Calculated properties

Rh on Al's site in Ga7AlAs8 (F-43m) (an ordered alloy) was studied in HSE06, where its shortest Rh–As separation, defect charge -2 equals 2.40 Å and its Rh dopant offset from the lattice site at q = -2 equals 0.13 Å.